First-principles data

r2SCAN run on Ca1 Cl2 I2 Rb2 (space group I4/mmm), pressurized to 4.5 GPa finished: lowest zone-center optical phonon frequency (negative if imaginary) = 40.15 1/cm, mean electronic dielectric constant ε_∞ = 3.109, mean long-wavelength refractive index = 1.763, birefringence (n_e − n_o) = 0.049
PET-OMat-S (machine-learned potential) run on Cs₂LiInCl₆ (cesium lithium indium chloride) (space group P3̄m1) finished: lowest zone-center optical phonon frequency (negative if imaginary) = 27.66 1/cm
PBEsol run on Ca3SiO (space group Imma) finished: lowest zone-center optical phonon frequency (negative if imaginary) = 10.53 1/cm
PBEsol run on Li-Mg-La-Pd compound LiMgLaPd₂ (space group I4̄m2), ε_[100] = +0.8%, uniaxial finished: lowest zone-center optical phonon frequency (negative if imaginary) = 80.31 1/cm